DFT results

Co1 Sb2 Ti6 in P-62m, No. 189, neutral antisite Sb on the Ti sublattice (14-fold site), 27-atom supercell by r2SCAN (remark: doubtful: the result may have an error that comes from the set-up or the analysis) => mean outward shift of the defect site's first shell of neighbours 0.194 Å
Ag1 In2 Ni1 (1 0 0) surface in Imm2, No. 44, 8.8-Å-thick slab by TM => work function 4.06 eV
Cl4 F2 Rb2 V1 in C2/m, No. 12, O at the Cl position (site 1 of 2), 1-in-16 replacement by PBEsol => substitution energy -0.84 eV
calcium metavanadate in C2/m, No. 12, C at the O position (site 3 of 3), 1-in-18 replacement by r2SCAN => net spin moment of the cell 2 μB
Hf2ZrC2N in P-3m1, neutral Zr-on-Hf antisite, 24-atom cell by r2SCAN => density of states within about 0.4 eV of the Fermi level 0.152 states/eV per atom
Pt3TeS5, neutral S vacancy (site 3 of 5) in a sheet, 27-atom cell, from the pure elements by r2SCAN => formation energy 2.05 eV
Ni3In in Pm-3m, Sb substituting for In, 1 in 8 by PBEsol => substitution energy -0.71 eV
Mn1 Ni5 P1 in P4/mmm, No. 123 by PBEsol => density of states within about 0.4 eV of the Fermi level 0.613 states/eV per atom, spin polarisation near the Fermi level 38.13 %, largest spin moment on one atom 3.325 μB
Co3 Fe4 Ni2 Pt1 (1 1 0) surface in P4mm, No. 99, 8.0-Å-thick slab by SOGGA => density of states within about 0.2 eV of the Fermi level 0.825 states/eV per atom, spin polarisation near the Fermi level -57.53 %, largest spin moment on one atom 2.940 μB
K2 Pd1 S2 in Immm, No. 71, Sb at the Pd position, 1-in-7 replacement by DD-RSH-CAM => calculated widest gap near the Fermi level 1.791 eV, calculated gap between filled and empty levels 1.791 eV, net spin moment of the cell 1 μB, largest spin moment on one atom 0.247 μB
Pt3Zn2, (0001) film, about 11 Å thick ({111} on the underlying cubic axes), with Rh for the outermost Pt by PBEsol => mean distance to the nearest neighbour 2.553 Å, height between the outermost atoms 8.112 Å, distance from a replaced site to the nearest atom of the rest of the film 2.525 Å
Ag2 Al9 Cu1 in P-3, No. 147, neutral antisite Cu on the Ag sublattice, 36-atom supercell, referenced to the pure elements by LDA (remark: doubtful: it includes the strain energy of another functional's geometry) => formation energy -0.09 eV